With binary-encounter-Bethe (BEB) theory on G0W0 levels//ωB97X-D3(BJ), we obtain for gaseous Hf(OMe)3 (name: trimethoxohafnium) (remark: not checked against measurements) a total electron ionization (EI) cross-section maximum of 20.0 Å² and a position of the maximum in the electron ionisation cross-section of 77 eV.

With binary-encounter-Bethe (BEB) theory on G0W0 levels//ωB97X-D3(BJ), we obtain for gaseous W(O)Et4 (name: tetraethyloxotungsten) (remark: not checked against measurements) a total electron ionization (EI) cross-section maximum of 32.6 Å² and a position of the maximum in the electron ionisation cross-section of 72 eV.

With binary-encounter-Bethe (BEB) theory on G0W0 levels//ωB97X-D3(BJ), we obtain for gaseous AuBr (name: gold monobromide) (remark: not checked against measurements) a total electron ionization (EI) cross-section maximum of 11.1 Å² and a position of the maximum in the electron ionisation cross-section of 67 eV.

Calculations on gaseous Co(CF3)(CO)3 (name: tricarbonyl(trifluoromethyl)cobalt) with binary-encounter-Bethe (BEB) theory on G0W0 levels//ωB97X-D3(BJ) (remark: not checked against measurements; a ground state's spin is unsure) yield a total electron ionization (EI) cross-section maximum of 17.9 Å² and a position of the maximum in the electron ionisation cross-section of 108 eV.